DFT results

crystal, system, theory, remark, mean energy of the minority-spin Mo d level in the conduction band (above the valence band edge) [eV], bottom of the minority-spin Mo d level in the conduction band (above the valence band edge) [eV], top of the minority-spin Mo d level in the conduction band (above the valence band edge) [eV], filling of the minority-spin Mo d level in the conduction band [%], share on Mo of the minority-spin Mo d level in the conduction band [%]
"α-Ga₂O₃ in space group R-3c with Mo on 1.56% of its Ga sites, N(Mo) = 6.5×10²⁰ cm⁻³", "periodically doped with neutral impurities, r2SCAN cell parameters from before doping, excluding SOC", LAK on r²SCAN geometries, not checked against measurements, 5.90, 5.82, 6.02, 0.0, 74
MgZnO2 (Pmc21) with Mo on 12.5% of the Mg sites (2.6×10²¹ cm⁻³), "ordered alloy, periodic array of neutral dopants, at the undoped r2SCAN lattice, site symmetry 1, no spin-orbit coupling", HSE06 on r²SCAN geometries, "not checked against measurements; the host is distorted throughout the cell; another form is close in energy, and other methods may prefer it", 6.00, 5.09, 7.81, 0.0, 61